Calculated properties

the reaction Ir(CH2CHCHCH2)(Cp)* + O* → Ir(cyclo[CCHCHCHCH])(CH2CHCHCH2)* + OH* on Ir(111) precovered with 7.4 O per nm², 1.61 nm² cell | rev-vdW-DF2 | C-H bond length in the transition state (breaking bond): 1.31 Å | H···O distance in the TS geometry (bond making): 1.41 Å | abs(ν_imag) at the TS, rigid slab: 904 cm^-1 | net charge on the adsorbate at the saddle point (Bader partitioning): -0.25 e | ZPE correction to Ea,fwd: -0.12 eV